DFT results

Within HSE06, O<sub>6</sub>PtZr<sub>2</sub> [No. 136] is found to have a formation enthalpy of -2.48 eV/atom. P<sub>4</sub>Ru<sub>3</sub> [No. 31] was studied in r2SCAN+rVV10, where its formation enthalpy equals -0.52 eV/atom. BLaMn [No. 129] was studied in r2SCAN+rVV10, where its formation enthalpy equals -0.24 eV/atom. Within r2SCAN+rVV10, YCrNbO7 [P21/c] is found to have a formation enthalpy of -2.72 eV/atom. Within r2SCAN, Y2Ge3N4 [P21] is found to have a formation enthalpy of -0.67 eV/atom. CoFMn<sub>8</sub>Ni<sub>6</sub>O<sub>23</sub> [No. 1] was studied in r2SCAN, where its formation enthalpy equals -1.76 eV/atom. Ag<sub>5</sub>AlS<sub>4</sub> [No. 19] was studied in r2SCAN+rVV10, where its formation enthalpy equals -0.39 eV/atom. Within r2SCAN, MgNi<sub>5</sub>Sc [No. 156] is found to have a formation enthalpy of -0.32 eV/atom.